compound & symmetry & case & method & VBM depth below vacuum [eV] \\
\hline
GaAlN2 & Pmn21 & (100) surface, 6.3 Å film & LDA & 6.16 \\